First-principles data

Calculations on BiSbTe3 (Cc) with DFT (LDA) yield a mean atomic volume of 32.3 Å³/atom.
With vdW-DF, we obtain for ZrHf₄S₈Te₂ (C2/m, #12) an average DOS within approximately ±0.4 eV of the Fermi level of 0.174 states/eV per atom.
Calculations on Sn₄PdAu₂ (R3̄m, #166) with PET-OMAD-S (machine-learned potential) yield a lowest optical phonon frequency at Γ (imaginary shown as negative) of 23.00 cm⁻¹.
With DFT-PBEsol, we obtain for Ce₂NOCl (P3m1, #156) (P3m1 atomic arrangement with 100% mixed pairs) an average DOS within approximately ±0.4 eV of the Fermi level of 2.411 states/eV per atom, an electron spin polarization in an energy window around EF of 72.73 % and a maximum site-projected spin moment of 0.787 μ_B.
Calculations on GaNiIrFe (F4̄3m, #216) with HSE12s yield a theoretical electronic band gap of 0.00 eV.
Calculations on Cu₂MgF₈ (I422, #97) with PET-MAD-S 1.6 (machine-learned potential) (remark: without LO-TO splitting) yield a highest phonon wavenumber at q = 0 (without LO–TO splitting) of 647 cm⁻¹.
With PET-MAD-S 1.6 (machine-learned potential), we obtain for Ti2Nb2Cu3 (P3m1) a modulus of rigidity (Hill average) of 73.38 GPa, a Hill Young's modulus EH of 188.9 GPa, an elastic stiffness constant C11 of 255.2 GPa, an elastic stiffness constant C12 of 106.6 GPa, an elastic stiffness constant C13 of 86.53 GPa and an elastic stiffness constant C33 of 262.5 GPa.
With PET-OMat-S (machine-learned potential), we obtain for In₃Ni₈Ag (R3m, #160) (under biaxial strain of +0.5% in the (101̄0) plane) a mean atomic volume of 13.8 Å³/atom.
With PET-OMat-S (machine-learned potential), we obtain for Ge₃Sn₂Se₂Te₃ (C2/m, #12) a lowest optical phonon frequency at Γ (imaginary shown as negative) of -90.78 cm⁻¹.
Calculations on ScTiFe2 (P4/mmm) with DFT-r2SCAN (remark: doubtful) yield a net magnetic moment μ of 0.57 μB/atom.
With DFT-r2SCAN, we obtain for Nb₅Se₄ (I4/m, #87) (+1.5% strain applied along the [100] axis) a lattice constant c of 3.442 Å, a mass density of 7.574 g cm⁻³, an average nearest-neighbor distance of 2.642 Å, a smallest first-neighbour distance of niobium of 2.601 Å, a longest Nb bond length in the first coordination shell of 2.890 Å and a mean ε_trans of -0.568 %. As measured, unstrained Nb5Se4 (Ti5Te4 type, I4/m) has a = 9.871, c = 3.453 Å.
Calculations on NbInCl₅ (Imma, #74) with PET-MAD-S 1.6 (machine-learned potential) (remark: without LO-TO splitting) yield a highest phonon wavenumber at q = 0 (without LO–TO splitting) of 366 cm⁻¹.